Calculated properties

Calculations on YVO4 (Cmcm, no. 63) with DFT (r2SCAN) yield a net magnetic moment μ of 0.00 μB/atom.

With HSEsol, we obtain for Mg2Ni3O8 (C2/m, no. 12) a net magnetic moment μ of 0.00 μB/atom.

With r²SCAN+rVV10, we obtain for GeSeCl2 (Pnna, no. 52) a net magnetic moment μ of 0.00 μB/atom.

With r²SCAN+rVV10, we obtain for GdSiB (P-6m2, no. 187) a net magnetic moment μ of 0.00 μB/atom.

With DFT (r2SCAN), we obtain for Na6In5SnSb6 (P31m, no. 157) a net magnetic moment μ of 0.00 μB/atom.

Calculations on BaGa4Se7 (Pc, no. 7) with DFT (r2SCAN) yield a net magnetic moment μ of 0.00 μB/atom.

Calculations on rocksalt MnN with DFT (r2SCAN) yield a net magnetic moment μ of 0.00 μB/atom.

Calculations on Y5SnSe4 (I4/m, no. 87) with r²SCAN+rVV10 yield a net magnetic moment μ of 0.00 μB/atom.